Simulation summary

[HSE06 hybrid DFT] B3As2Sb in I-4m2, +4.5% shear strain between [001] and [110]: computed band gap = 1.2 eV
[HISS] AcF2I in P-3m1, -1.6% uniaxial strain along [1-100]: computed smallest direct gap = 5.748 eV
[MACE-MPA-0 (machine-learned potential)] ordered InI0.5Cl0.5 in C2/m (remark: doubtful: it relaxed to a cell whose proportions differ from the given one's by over 8%): formation energy = -0.7 eV/atom
[DFT (PBEsol)] Mn2CoAl in F-43m, -1.5% biaxial strain in the (110) plane (remark: doubtful): largest spin moment on one atom = 2.302 μB, energy relative to the unstrained cell = 6.945 meV/atom, mean in-plane stress, positive in tension = -6.830 GPa
[PET-OMat-S (machine-learned potential)] Bi2OSe2 in Cmc2_1: bulk modulus = 33 GPa
[PET-OMAD-S (machine-learned potential)] GaAl2N3 in P-3m1, +3.6% shear strain between [0001] and [1-100]: energy relative to the unstrained cell = 5.161 meV/atom, shear stress = 5.349 GPa
[DFT (PBEsol)] TiZn2Al in P4/mmm (remark: without LO-TO splitting): highest zone-center phonon = 349 cm-1
[r2SCAN+rVV10] BaRh2Sn in R-3m: formation energy = -0.5 eV/atom